Computed values

Crystal & Symmetry & Case & Theory & Result & experimental value \\
\hline
Sillén-type BaBiBrO$_2$ & Cmcm & - & DFT (r2SCAN) & crystallographic density D$_x$ 6.51 g cm⁻³; E$_{hull}$ (compound itself excluded from the hull) -70 meV atom⁻¹; atomisation energy per atom 4.41 eV atom⁻¹ & - \\
monoclinic GaGeKS$_4$ & P2$_1$ & - & r2SCAN+rVV10 & crystallographic density D$_x$ 2.85 g cm⁻³; E$_{hull}$ (compound itself excluded from the hull) 1 meV atom⁻¹; atomisation energy per atom 3.80 eV atom⁻¹ & - \\
tetragonal Cd$_4$MgTe$_5$ & I-4 & - & r2SCAN+rVV10 & crystallographic density D$_x$ 5.38 g cm⁻³; E$_{hull}$ (compound itself excluded from the hull) 2 meV atom⁻¹; atomisation energy per atom 2.58 eV atom⁻¹ & - \\
tetragonal Mg$_4$Ni & I4/m & - & revTPSS & crystallographic density D$_x$ 2.78 g cm⁻³; D(E$_F$) 0.35 per eV per atom & - \\
cubic GeNi$_2$Zn$_3$ & Fd-3m & - & r2SCAN+rVV10 & crystallographic density D$_x$ 8.34 g cm⁻³; E$_{hull}$ (compound itself excluded from the hull) 13 meV atom⁻¹; atomisation energy per atom 3.38 eV atom⁻¹; D(E$_F$) 0.31 per eV per atom & density = 7.96 g/cm³ (Ni2SiZn3 type, X-ray density, X-ray diffraction) \\
Cu6TaNbTe8 & P-4m2 & - & DFT (r2SCAN) & crystallographic density D$_x$ 6.57 g cm⁻³; E$_{hull}$ (compound itself excluded from the hull) 0 meV atom⁻¹; atomisation energy per atom 3.84 eV atom⁻¹ & - \\
Ba8BiCr7F40 & P1 & - & r2SCAN+U & crystallographic density D$_x$ 5.04 g cm⁻³; E$_{hull}$ (compound itself excluded from the hull) 17 meV atom⁻¹ & - \\
orthorhombic Ga$_2$Hf$_3$Sb & Cmcm & - & DFT (r2SCAN) & crystallographic density D$_x$ 11.03 g cm⁻³; E$_{hull}$ (compound itself excluded from the hull) 116 meV atom⁻¹; atomisation energy per atom 5.09 eV atom⁻¹; D(E$_F$) 0.33 per eV per atom & - \\
CoMoTeO6 & P21212 & - & r2SCAN+U+rVV10 & crystallographic density D$_x$ 5.44 g cm⁻³; E$_{hull}$ (compound itself excluded from the hull) 12 meV atom⁻¹ & - \\
monoclinic AlN$_3$SiSr & P2$_1$ & - & r2SCAN+rVV10 & crystallographic density D$_x$ 4.21 g cm⁻³; E$_{hull}$ (compound itself excluded from the hull) 1 meV atom⁻¹; atomisation energy per atom 5.68 eV atom⁻¹ & AlN3SiSr (orthorhombic, Cmc21): density = 4.145 g/cm³ (calculated from X-ray cell) \\
tetragonal Ba$_{16}$Hf$_3$O$_{48}$SiTi$_{12}$ & I4mm & - & hybrid DFT (HSE06) & crystallographic density D$_x$ 6.52 g cm⁻³; E$_{hull}$ (compound itself excluded from the hull) 34 meV atom⁻¹ & - \\
tetragonal Co$_5$FeGa$_2$ & I4/mmm & - & DFT (r2SCAN) & crystallographic density D$_x$ 8.78 g cm⁻³; E$_{hull}$ (compound itself excluded from the hull) 40 meV atom⁻¹; atomisation energy per atom 4.38 eV atom⁻¹; D(E$_F$) 0.37 per eV per atom & - \\
triclinic Fe$_4$O$_{32}$P$_7$SbZn$_8$ & P1 & - & r2SCAN+U & crystallographic density D$_x$ 4.11 g cm⁻³; E$_{hull}$ (compound itself excluded from the hull) 44 meV atom⁻¹ & - \\
rhombohedral BrCd$_8$Se$_{32}$Zn$_{24}$ & R3m & spin-restricted & DFT (r2SCAN) & crystallographic density D$_x$ 5.33 g cm⁻³; atomisation energy per atom 2.69 eV atom⁻¹; D(E$_F$) 0.249 per eV per atom & - \\
stannite-type Cu$_2$HgSiTe$_4$ & - & - & r2SCAN+rVV10 & crystallographic density D$_x$ 6.53 g cm⁻³; E$_{hull}$ (compound itself excluded from the hull) 0 meV atom⁻¹; atomisation energy per atom 3.11 eV atom⁻¹ & density = 6.5416 g/cm³ (tetragonal, calculated from X-ray cell) \\
cubic Cr$_4$CuInS$_8$ & F-43m & - & DFT (r2SCAN) & crystallographic density D$_x$ 4.18 g cm⁻³; E$_{hull}$ (compound itself excluded from the hull) -42 meV atom⁻¹; atomisation energy per atom 4.11 eV atom⁻¹ & - \\
ZrW2 & Fd-3m & - & DFT (r2SCAN) & crystallographic density D$_x$ 13.76 g cm⁻³; E$_{hull}$ (compound itself excluded from the hull) -134 meV atom⁻¹; atomisation energy per atom 7.35 eV atom⁻¹; D(E$_F$) 0.39 per eV per atom & density = 14.31 g/cm³ (Cu2Mg type) \\
hexagonal Co$_3$Ga$_2$Gd & P6/mmm & - & DFT (r2SCAN) & crystallographic density D$_x$ 8.76 g cm⁻³; E$_{hull}$ (compound itself excluded from the hull) 81 meV atom⁻¹; atomisation energy per atom 4.27 eV atom⁻¹; D(E$_F$) 0.66 per eV per atom & - \\
CdPo & F-43m & - & DFT (r2SCAN) & crystallographic density D$_x$ 6.93 g cm⁻³; E$_{hull}$ (compound itself excluded from the hull) -220 meV atom⁻¹; atomisation energy per atom 1.99 eV atom⁻¹ & density = 7.2 g/cm³ (sphalerite) \\
triclinic F$_{44}$Pa$_4$Sr$_7$W & P1 & - & DFT (r2SCAN) & crystallographic density D$_x$ 4.81 g cm⁻³; E$_{hull}$ (compound itself excluded from the hull) 49 meV atom⁻¹; atomisation energy per atom 5.17 eV atom⁻¹ & - \\
monoclinic MnO$_{24}$Pb$_7$Zr$_8$ & Pm & - & DFT-PBEsol & crystallographic density D$_x$ 7.85 g cm⁻³; E$_{hull}$ (compound itself excluded from the hull) 69 meV atom⁻¹ & - \\
Ca4Al6O13 & I-43m & - & DFT (r2SCAN) & crystallographic density D$_x$ 2.59 g cm⁻³; E$_{hull}$ (compound itself excluded from the hull) 38 meV atom⁻¹; atomisation energy per atom 6.19 eV atom⁻¹ & density = 2.5 g/cm³ (sodalite type, single crystal, directly measured density) \\
BaCoSi2 & Cmcm & - & DFT (r2SCAN) & crystallographic density D$_x$ 5.04 g cm⁻³; E$_{hull}$ (compound itself excluded from the hull) 296 meV atom⁻¹; atomisation energy per atom 4.23 eV atom⁻¹; D(E$_F$) 0.55 per eV per atom & - \\
rhombohedral AlLu$_3$O$_6$ & R-3 & - & DFT (r2SCAN) & crystallographic density D$_x$ 8.71 g cm⁻³; E$_{hull}$ (compound itself excluded from the hull) 33 meV atom⁻¹; atomisation energy per atom 7.07 eV atom⁻¹ & - \\